DFT results

crystal & space group & theory & hole effective mass (harmonic mean over directions) [m₀] \\
\hline
rhombohedral ScSbSe$_{2}$Te & R3m & LDA & 0.434 \\